* CH3/Si(111) (1 ML, atop), surface Si atom (bonded to 3 Si, and to O of the adsorbate; 2.0 Å below the adsorbate-free surface's top heavy atom) beside reacted N2O (turned into CH3N2O (with CH3 from the slab, on Si)), adsorbed at a surface density of 0.87 × 10¹⁴ per cm²: r2SCAN on r2SCAN+rVV10 geometries (remark: other products may be lower) initial-state Bader charge of Si (no core hole) 0.56 e, net Bader charge of the core-ionized silicon atom, core-hole charge included -0.41 e
* fluorinated monoclinic HfO2(-111), with 18.3 F per nm², Si atom (bonded to 4 F) of intact adsorbed SiF4, coverage 0.76 per nm²: r2SCAN on r2SCAN+rVV10 geometries (remark: the surface is metastable, as it has a lower form) initial-state Bader charge of Si (no core hole) 3.27 e, net Bader charge of the core-ionized silicon atom, core-hole charge included 3.64 e, extra electrons in the adsorbate's Bader volumes with the core hole relative to the ground state (overestimate of charge transfer) 0.05
* clean β-Si3N4(10-10) slab, surface Si atom (bonded to 3 N, and to Cl of the adsorbate; 0.3 Å above the adsorbate-free surface's top heavy atom) beside intact adsorbed SiMe3Cl, adsorbed at a surface density of 0.76 × 10¹⁴ per cm²: r2SCAN on r2SCAN+rVV10 geometries (remark: at best metastable, as a reacted form is lower) initial-state Bader charge of Si (no core hole) 3.04 e, net Bader charge of the core-ionized silicon atom, core-hole charge included 2.89 e
* diamond-cubic Ge [Fd-3m], Si on Ge's site next to interstitial Li, at the measured lattice, charge +1, atom: Si with 4 Ge at 2.41 to 2.45 Å and 1 Li at 2.86 Å, part of the defect: r2SCAN meta-GGA ground-state partial charge on silicon from Bader analysis 0.25 e
* H/Si0.5Ge0.5(100)-(2×1) with two H per dimer, one on each atom, surface Si atom (bonded to 3 Ge, and to B of the adsorbate; level with the adsorbate-free surface's top heavy atom) beside the adsorbed product of the step Si-H* + BCl3 → Si-BCl2* + HCl, adsorbed at a surface density of 0.82 × 10¹⁴ per cm²: r2SCAN on r2SCAN+rVV10 geometries (remark: one random arrangement of the alloy; the product may have lower forms) initial-state Bader charge of Si (no core hole) 0.82 e, net Bader charge of the core-ionized silicon atom, core-hole charge included -0.50 e
* 4H-SiC [P63mc], Sc on Si's site next to interstitial F, 4H polytype, charge 0, on the C site with 4 Si at 1.89 Å and the Si site with 4 C at 1.88 to 1.89 Å: r2SCAN meta-GGA q_Bader(Si) averaged over 2 atoms 3.3 Å from the defect center 2.69 e, q_Bader(C) averaged over 2 atoms 3.5 Å from the defect center -2.71 e, q_Bader(C) averaged over 2 atoms 4.8 Å from the defect center -2.73 e, Bader atomic charge at a single Si site (distance to defect centre: 5.1 Å) 2.73 e